Computed values

HSE06 gives the (0 1 0) In<sub>3</sub>SbS<sub>6</sub> surface in P2<sub>1</sub>/m (3.8 Å film) an IP of 6.77 eV.
r²SCAN gives the (010) surface of BiSb3Se6 in P21/m (8.0 Å film) an IP of 5.45 eV.
PBEsol gives the (11-20) ZnCaAsH surface in R-3m (8.2 Å film) an IP of 4.11 eV.
HSE06 gives the (1 0 0) CuLaS<sub>2</sub> surface in Pnma (21.5 Å film) an IP of 5.82 eV.
HSEsol gives the (1 1 0) NiY<sub>2</sub>F<sub>8</sub> surface in C2/m (11.0 Å film) an IP of 7.77 eV.
LDA gives the (010) surface of CdSbO2Cl in P21/m (8.0 Å film) an IP of 6.15 eV.
r²SCAN predicts that the point defect V<sub>Se</sub><sup>×</sup> (next to 1 Pt and 2 Sn) in a sheet of PtSn<sub>2</sub>S<sub>4</sub>Se<sub>2</sub> (27-atom cell) (remark: doubtful) has an IP of 5.95 eV.
vdW-DF2 gives the (0 1 0) YO<sub>2</sub> surface in C2/m (3.7 Å film) an IP of 5.00 eV.
N12 gives a 2D sheet of Bi<sub>2</sub>Sc<sub>2</sub>Sb<sub>2</sub>Te<sub>9</sub> in Cm (2 layers) an IP of 4.70 eV.
HSE06+D3(BJ) gives a 2D sheet of Pt<sub>2</sub>SnV<sub>2</sub>Se<sub>10</sub> in Cm (2 layers) (remark: doubtful: this k-mesh is coarse for a metal) an IP of 5.84 eV.
rev-vdW-DF2 predicts that the (1 0 0) In<sub>2</sub>STe<sub>2</sub> surface in Imm2 (8.7 Å film) has an IP of 5.52 eV.
MS-B86bl gives a 2D sheet of Pd<sub>2</sub>S<sub>3</sub> in Pmmn (1 layer) an IP of 4.83 eV.
HSE06+D3 gives a 2D sheet of AuHS in Aem2 (2 layers) an IP of 5.38 eV.
LDA predicts that the (11-20) VMnRbCl<sub>6</sub> surface in P312 (6.3 Å film) has an IP of 5.49 eV.
TASK predicts that the (11-20) ordered Ga<sub>0.5</sub>Al<sub>0.5</sub>P<sub>0.5</sub>As<sub>0.5</sub> surface in P3m1 (7.8 Å film) has an IP of 5.81 eV.
HSE06+D3(BJ) predicts that a sheet of Mo3S2Se4 in Cm (2 layers) (remark: doubtful) has an IP of 5.15 eV.